* In₃Al₃P₂As₄ (#156), point defect Ge_P (next to 4 Al), on 1 of 6 sublattice sites: DFT (LDA) (remark: doubtful: it includes the strain energy of another functional's geometry) substitution energy 1.67 eV
* AgAuS2 (C2/m): DFT-PBEsol wavenumber of the lowest-lying optical phonon at the Brillouin zone centre (negative if imaginary) 39.71 cm^-1
* Co₃InN (#221), point defect Bi_In, on 1 of 7 sublattice sites: PBEsol+DMFT largest long-lived d-shell local moment in the paramagnetic state 0.585 Bohr magnetons, max. instantaneous d moment 1.505 Bohr magnetons
* ordered Mg₀.₁₂₅Zn₀.₈₇₅O (#121), point defect P_O (next to 4 Zn), on 1 of 16 sublattice sites: DFT-HSE06 (remark: doubtful) theoretical maximum gap around the Fermi energy 0.488 eV, net spin magnetic moment per cell 1 Bohr magnetons, max. atomic spin moment m_s 0.301 Bohr magnetons
* Pt₂B (#194), point defect Au_Pt, on 1 of 16 sublattice sites: rVV10 substitution energy 0.61 eV
* CrPd₃Au (#15): DFT-r2SCAN (remark: not the ground state) average DOS within approximately ±0.2 eV of the Fermi level 1.011 states/eV per atom, near-E_F spin polarization 59.26 %, max. atomic spin moment m_s 3.575 Bohr magnetons
* CoGaGe, (110)-cut slab, around 10 Å in thickness, indices relative to the ordered structure's axes, outermost Co exchanged for Mn: AM05 work function 4.12 eV
* Pt₃Ge₂Si₂ (#12), (001)-oriented surface, film 5.0 angstroms in thickness: DFT-r2SCAN average nearest-neighbour interatomic distance 2.448 Å, film thickness measured between the outermost atomic centers 3.208 Å, shortest interatomic contact 2.384 Å
* Sn₅S₆ (#12): DFT-HSE06 unit-cell parameter a 7.581 Å, cell length b 11.28 Å, cell length c 7.092 Å, crystal density 4.422 g/cm³, average nearest-neighbour interatomic distance 2.603 Å, conventional-cell β 103.2 °
* BaTiNiP₂ (#119), point defect Pd_Ni, on 1 of 5 sublattice sites: HSEsol theoretical maximum gap around the Fermi energy 0.313 eV, theoretical energy gap between occupied and unoccupied states 0.313 eV
* CuInSn₂ (#123): HSEsol (remark: doubtful) Fermi velocity averaged over the Fermi surface 10.72 10⁵ m/s
* HfNbTi₃C₅ (#107), (110)-oriented surface, film 8.8 angstroms in thickness: DFT-HSE06 work function 3.97 eV